Calculated properties

Compound & Space group & Case & Theory & Remark & Fermi contact hyperfine coupling a$_{iso}$ of ¹⁷O [MHz] & ¹⁷O anisotropic HFCC A$_{aniso}$ (A∥ = A$_{iso}$ + 2A_aniso) [MHz] & Electric quadrupole interaction constant eQV_zz/h of O-17 [MHz] & Voronoi spin population of the atom [electrons] \\
\hline
o-HfO$_2$ & Pca2$_1$ & (Vac$_{O}$ + Mg$_{Hf}$) complex, charge -1, spin 1/2, on the O site with 3 Hf at a mean 2.10 Å, about C1 symmetry, nucleus: O with 4 Hf at 2.10 to 2.32 Å, 2.2 Å from the atom with the most spin & DD-PBE0 on HSE06 geometries & the electron may be partly the host's own & -17.7 & -4.71 & -1.03 & 0.076 \\